Compound	Symmetry	experimental value	Method	Remark	E_form [eV atom⁻¹]
Ta2CrRu	Fm-3m	-	DFT (PBEsol)	-	-0.26
HgInGa4Se8	P-42m	-	DFT (r2SCAN)	-	-0.57
Cu2Al2SeTe3	C2	-	SevenNet-0 (machine-learned potential)	-	-0.43
Y2CrPt3Si4	P-4m2	-	r2SCAN+rVV10	-	-1.05
HfTi2Si3	P-1	-	DFT (r2SCAN)	-	-0.80
CSe2	P42/mnm	-	PET-OMat-S (machine-learned potential)	doubtful: it includes the strain energy of another functional's geometry	0.66
Gd3SbO7	Cmcm	-	MACE-MPA-0 (machine-learned potential)	-	-3.09
Gd6GeTe3Se2	C2/m	-	MACE-MPA-0 (machine-learned potential)	not the ground state	-1.54
SrCoNiP2	C2	-	DFT (PBEsol)	-	-0.87
Nb8Co2PdSb4	I-42m	-	DFT (PBE)	-	-0.29
Ni3GeS2	P6_3/mmc	-	BEEF-vdW	-	-0.18
PoBiBr	P3m1	-	rev-vdW-DF2	-	-0.56
Sc2Y2GaAs5	R-3m	-	DFT-LDA	doubtful: it includes the strain energy of another functional's geometry	-1.15
Sc2Sb2Se3Te3	Imm2	-	DFT (r2SCAN)	-	-0.67
AlBiTe	Cmc2_1	-	hybrid DFT (HSE06)	doubtful: it includes the strain energy of another functional's geometry	-0.18
HgO	P6_3mc	HgO (yellow, orthorhombic, Pnma): formation enthalpy -90.83 kJ/mol, or -0.4707 eV/atom (298 K)	DFT (r2SCAN)	doubtful: this method may have relaxed the cell to another structure than the given one	-0.24